{"formula": "rhombohedral CuAlO2(01-12)/TiO2(100) [P42/mnm] heterojunction, fit 2", "xc": "r²SCAN+rVV10 with HSE06 band edges", "VBO (CuAlO2 relative to TiO2) [eV]": 2.01, "CBO (CuAlO2 relative to TiO2) [eV]": 2.13}
{"formula": "P-3m1 SnSe2(0001) on Fd-3m Si(111)", "xc": "r²SCAN+rVV10 with HSE06 band edges", "VBO (SnSe2 relative to Si) [eV]": -0.303, "CBO (SnSe2 relative to Si) [eV]": -0.150}
{"formula": "F-43m CuI(110) on Pnma SnSe(100)", "xc": "r²SCAN+rVV10 with HSE06 band edges", "VBO (CuI relative to SnSe) [eV]": -0.0565, "CBO (CuI relative to SnSe) [eV]": 1.52}
{"formula": "Ta3N5(001)/ScAlN2(100) [wurtzite (11-20)] heterojunction", "xc": "r²SCAN+rVV10 with HSE06 band edges", "VBO (Ta3N5 relative to ScAlN2) [eV]": -0.462, "CBO (Ta3N5 relative to ScAlN2) [eV]": -2.44}
{"formula": "MgGeP2(110)/HgCdTe2(001) [zincblende (100)] heterojunction", "xc": "r²SCAN+rVV10 with HSE06 band edges", "VBO (MgGeP2 relative to HgCdTe2) [eV]": -0.517, "CBO (MgGeP2 relative to HgCdTe2) [eV]": 1.14}
{"formula": "R3m MoS2(0001) on P-3m1 SrZn2P2(0001)", "xc": "r²SCAN+rVV10 with HSE06 band edges", "VBO (MoS2 relative to SrZn2P2) [eV]": -0.671, "CBO (MoS2 relative to SrZn2P2) [eV]": -0.705}
{"formula": "R-3m YOF(0001) on Fm-3m CaTe(100)", "xc": "r²SCAN+rVV10 with HSE06 band edges", "VBO (YOF relative to CaTe) [eV]": -3.62, "CBO (YOF relative to CaTe) [eV]": 1.02}
{"formula": "GaAs(111)B/LaOF(101) heterojunction, fit 2", "xc": "r²SCAN+rVV10 with HSE06 band edges", "VBO (GaAs relative to LaOF) [eV]": 2.85, "CBO (GaAs relative to LaOF) [eV]": -2.24}
{"formula": "P213 RuSi(110) on Amm2 BaTiO3(010)", "xc": "r²SCAN+rVV10 with HSE06 band edges", "VBO (RuSi relative to BaTiO3) [eV]": 3.15, "CBO (RuSi relative to BaTiO3) [eV]": 0.334}
{"formula": "P63mc InN(10-10) on P-3m1 La2O3(0001)", "xc": "r²SCAN+rVV10 with HSE06 band edges", "VBO (InN relative to La2O3) [eV]": 1.30, "CBO (InN relative to La2O3) [eV]": -3.29}
{"formula": "I4/mmm Ba4Sb2O(001) on Fm-3m LiI(100)", "xc": "r²SCAN+rVV10 with HSE06 band edges", "VBO (Ba4Sb2O relative to LiI) [eV]": 2.17, "CBO (Ba4Sb2O relative to LiI) [eV]": -1.83}
{"formula": "Amm2 BaTiO3(010) on P21/m TiS3(10-1), fit 2", "xc": "r²SCAN+rVV10 with HSE06 band edges", "VBO (BaTiO3 relative to TiS3) [eV]": -1.87, "CBO (BaTiO3 relative to TiS3) [eV]": 0.556}
{"formula": "P-3m1 HfSe2(0001) on P-1 Te3SeO8(001)", "xc": "r²SCAN+rVV10 with HSE06 band edges", "VBO (HfSe2 relative to Te3SeO8) [eV]": 1.18, "CBO (HfSe2 relative to Te3SeO8) [eV]": -1.74}
{"formula": "Mg2Si(111)/BeO(10-10) heterojunction", "xc": "r²SCAN+rVV10 with HSE06 band edges", "VBO (Mg2Si relative to BeO) [eV]": 5.34, "CBO (Mg2Si relative to BeO) [eV]": -3.72}
{"formula": "Cr2O3(10-11)/rhombohedral Al2O3(01-12) heterojunction, fit 3", "xc": "r²SCAN+rVV10 with HSE06 band edges", "VBO (Cr2O3 relative to Al2O3) [eV]": 1.30, "CBO (Cr2O3 relative to Al2O3) [eV]": -2.35}
{"formula": "P63mc GaN(10-10) on Fm-3m HfO2(111)", "experimental value": "the interface of GaN with HfO2: valence band offset 0.5 eV (GaN's edge is the higher, ALD film, XPS), conduction band offset 1 eV (HfO2's edge is the higher, plasma-enhanced ALD film, in situ XPS/UPS)", "xc": "r²SCAN+rVV10 with HSE06 band edges", "VBO (GaN relative to HfO2) [eV]": 1.48, "CBO (GaN relative to HfO2) [eV]": -0.752}